Calculated properties

r2SCAN gives an unsupported (10-10) film with a thickness of 1.17 nm, made of trigonal intermetallic Pt2Al3 (P-3m1, trigonal) (10-atomic-layer slab, Al termination on both surfaces, 300 K, current ∥ [0001]) (remark: not checked against measurements) a width-normalized ballistic conductance of 3.56 G₀/nm, a ballistic conductance per unit area of 0.236 ×10¹⁵ S/m², a ballistic conductance per area normalized to the bulk value of 0.738 and a ratio of electrical conductivity to that of the bulk for a common constant relaxation time of 0.565.
r²SCAN+rVV10 gives the band of the umbrella of CH3 bonded to O (mixed with the antisymmetric deformation of CH3 bonded to O; 3 modes per cell) at the reacting site after the step O-H* + Si(nPr)(OMe)3 → O-Si(nPr)(OMe)2* + MeOH on hydroxylated (101) face of α-cristobalite SiO2 with 4.9 OH nm⁻² present as single silanols (1.6 nm² surface cell) (remark: not checked against measurements; the product may have lower forms) an infrared intensity per cell for polarization perpendicular to the surface of 0.8 km/mol.
PBEsol gives the band of the rock of CH3 bonded to Si (mixed with the antisymmetric Si-C stretch of CH3 bonded to Si; the 2nd highest in wavenumber of 3 such; one mode per cell) at the reacting site after the step SiMe3(NMe2) → SiMe3* + NMe2* on bare GaN(10-10) surface (1.0 nm² surface cell) (remark: the product may have lower forms) a harmonic normal-mode frequency of 748 cm-1.
HSE06 ΔSCF on r²SCAN+rVV10 geometries gives a C atom (bonded to H and 2 C) of intact adsorbed Pt(MeCp)Me3 on pristine p(2×2)-reconstructed Si(100) with buckled dimers (adsorbed at an areal density of 0.85/nm²) (remark: its lab check passed, but had no case like this; partly dissociated, with a bond stretched by over 18%; at best metastable, as a reacted form is lower) a C 1s binding energy (referenced to the vacuum level of the adsorbate-free surface, calibrated to one measured line) of 289.02 eV.
r²SCAN on HSE06 geometries predicts that Al on Hf's site next to Ta on Hf's site in HfO2 (Pca21) (charge -1, spin 1/2, about C1 symmetry, nucleus: O with 1 Ta at 2.04 Å and 2 Hf at 2.10 to 2.15 Å, 2.04 Å from the atom with the most spin) (remark: the electron may be partly the host's own; in a test radical the isotropic part was over 25% off the all-electron value) has a ¹⁷O isotropic hyperfine coupling constant of -0.77 MHz and an anisotropic ¹⁷O hyperfine coupling constant b (A∥ = a + 2b) of -3.72 MHz.
r2SCAN predicts that a Si-on-C antisite defect adjacent to Ti replacing Si in 4H-silicon carbide (4H host, defect with charge 0 and trigonal C3v symmetry) has a mean separation of the defect's silicon atom from 3 neighbouring silicon atoms of 2.174 Å and a total spin moment m_spin of 0 μ_B.
PBEsol ΔSCF on r²SCAN+rVV10 geometries gives an F atom (in F2S; bonded to S; one of 2 alike) of reacted SF4 (split into F2OS (with O from the slab, with no bond to the surface), HF (with H from the slab, with no bond to the surface) and F (on Al)) on amorphous Al2O3 with 7.2 OH per nm² (coverage 0.90 per nm²) (remark: not checked against measurements; one small patch, and a learned potential made the glass; the surface is metastable, as it has a lower form; other products may be lower) a core-level F 1s binding-energy shift relative to F bonded to S in gaseous SF4, a mean over 4 such atoms of -1.92 eV.
rev-vdW-DF2 predicts that NH3 adsorbed on Ir(211) precovered with 14.6 F per nm² (1.09 nm² cell) (remark: this method missed its lab check on clean surfaces; the layer has a lower arrangement that the search missed) has an E_ad (negative = bound) of -2.81 eV.
harmonic transition-state theory on r²SCAN+rVV10//rev-vdW-DF2 predicts that the reaction cyclo[C(CH3)CH2CH2CH2CH2]* → cyclo[C(CH3)CH2CH2CH2CH]* + H* on Si-terminated HfSi(210) (axes b < c < a) (remark: the same calculation in rev-vdW-DF2 missed its lab check on barriers) has a decadic logarithm of the forward rate coefficient in s⁻¹ at 200 °C of 9.2, a decadic logarithm of the forward rate coefficient in s⁻¹ at 300 °C of 10.0, a decadic logarithm of the forward rate coefficient in s⁻¹ at 400 °C of 10.5 and a log10 of the site-normalized backward rate constant in s⁻¹ at unit coverages, 300 °C of 7.9.
ωB97M-V//r²SCAN+rVV10 predicts that the ligand transfer O* + MoF6 → O-MoF5* + F*, which hands F to a top Sn atom (originally bonded to 5 O) on bare rutile SnO2(110) (1.29 nm² cell) (remark: not checked against measurements; sensitive to the slab's thickness) has an adsorption energy before reaction (negative if bound) of -1.74 eV, a ΔE_rxn (separated reactants → product) of -2.10 eV and an E_rxn at the lowest-energy site found, separated reactants → product of -2.54 eV.
r²SCAN with a full core hole gives an O atom (neighbours Ga at 1.82 Å (which has 4 O), Ga at 1.85 Å (4 O), Zn at 1.94 Å (4 O)) in underdense amorphous InGaZnO4 of density 5.24 g/cm³ (pristine, quenched model 7, 1 eV broadening, energies calibrated against the measured ZnO peak) (remark: not checked against measurements; a learned potential made the glass) a σ_peak (O K-edge absorption, 1st of 2 peaks) of 1.11 Mb and an O K-edge absorption cross section at the 2nd of 2 peaks of 1.00 Mb.
r²SCAN+rVV10//rev-vdW-DF2 gives Rh(hfac)(CO)2 adsorbed on Rh(211) precovered with 10.1 H per nm² (1.78 nm² cell, hfac: hexafluoroacetylacetonate) (remark: the same calculation in rev-vdW-DF2 missed its lab check on clean surfaces; the slab's lower magnetic state isn't used) an E_ad (negative = bound) of -3.87 eV.
HSE06 on r²SCAN geometries gives an extra Sn atom in porous organosilicate glass (SiCOH) with two methyl groups to three Si (charge +1, Fermi level at mid-gap, mean over cells' lowest sites) (remark: not checked against measurements; the glass is a bond-switching model) a solution energy with a gas-phase Sn atom as reference of -0.88 eV.
r²SCAN with HSE06 band edges predicts that the Pt interstitial in monoclinic tungstic oxide (P2_1/c, monoclinic) (remark: a lower state may be missing; a further charge may be stable; the carriers may be the host's own; a charge may not be stable) has a highest stable charge state of 6 e.
r2SCAN gives Ge replacing Al adjacent to S replacing N in aluminum nitride (charge -2, atom: S with 3 Al at 2.20 to 2.25 Å and 1 Ge at 2.32 Å, part of the defect) a ground-state Bader charge of S of -1.58 e.
ωB97M-V//ωB97X-D3(BJ) gives the gas-phase dissociation Ti(NCO)(NMe2)3⁻ → Ti(NMe2)3 + NCO⁻ (remark: not checked against measurements) a D(0 K) of 2.34 eV.
RPBE at r²SCAN's lattice predicts that F on Te's site next to a vacancy of Cd in zinc-blende CdTe (F-43m) (charge +1, Cs symmetry, local vibrational mode: the highest of 2 found about its light atoms, an asymmetric Cd-F-Cd stretch) (remark: the structure may be metastable in r2SCAN) has a harmonic vibrational frequency (64-site supercell, single k-point) of 298 cm-1.
LAK on r²SCAN geometries gives an O atom (bonded to 3 Ga at 1.85 to 1.95 Å) in a-InGaO (In:Ga = 1:1) (quenched, defect-free, sample ID 5) (remark: such values missed their lab check; a learned potential made the glass) an oxygen-17 quadrupolar coupling C_Q of 4.78 MHz.
r²SCAN+rVV10 predicts that adsorbed Si2Cl6 on fluorinated bixbyite-phase Y2O3(111) with a bridging F density of 3.1 nm⁻² (molecular adsorption, coverage 0.52 nm⁻²) (remark: not checked against measurements; at best metastable, as a reacted form is lower in r2SCAN+rVV10) has an energy of adsorption, negative when adsorption is favorable of -2.39 eV.
r²SCAN+rVV10 gives the reaction Ni* + TMEDA(g) → Ni(TMEDA)* (TMEDA = tetramethylethylenediamine) at a top Ni atom (originally bonded to 5 F) on NiF2(110) (1.20 nm² cell) (remark: not checked against measurements) an energy of reaction for ligand uptake of -3.19 eV.
r2SCAN predicts that atomic Ni incorporated interstitially in a-C:H ([H] = 36 at.%) (0 charge state, average over supercells) (remark: the glass is a bond-switching model) has a Q_Bader(Ni) at the initial minimum of the migration path of 0.48 e, an initial-state total magnetic moment for migration of 0.0 μ_B, a nearest-neighbour distance of Ni in the initial state of migration of 1.90 Å and a strain energy of the glass in the initial state of migration of 0.73 eV.
RPBE//rev-vdW-DF2 predicts that the reaction Mo((CH3)3CN)2Cl2* → Mo((CH3)3CN)2Cl* + Cl* on Mo(110) precovered with 5.7 CH3 per nm² (1.75 nm² cell) (remark: a ligand has nearly left the adsorbed molecule; the saddle has no imaginary mode on a rigid slab; the reactant is unbound in this method, so this means little) has an energy barrier for the surface reaction from the adsorbed initial state of 0.25 eV.
HSE06 on r²SCAN geometries predicts that brittle cleavage parallel to the (100) crystallographic plane of cubic calcia (Fm-3m, cubic) (separated between two adjacent mixed Ca–O layers, originally 2.40 Å apart) (remark: not checked against measurements) has a relaxed W_sep (1×1 cell, total for the two surfaces) of 1.409 J m⁻².
rev-vdW-DF2 gives SiH3SiH2 adsorbed on Si-terminated NbSi2(10-12) precovered with 5.2 I per nm² (supercell area of 1.53 nm²) (remark: the layer rearranges into a higher form than its reference, and a lower one may exist) a shortest Si(adsorbate)–Si(surface) bond length of 2.31 Å, a shortest adsorbate-to-substrate Si–Nb bond distance of 2.94 Å, a shortest adsorbate-to-substrate H–Nb bond distance of 2.05 Å, a longest Si-H bond length in the adsorbate of 1.60 Å and a Si–Si bond length in the adsorbate of 2.36 Å.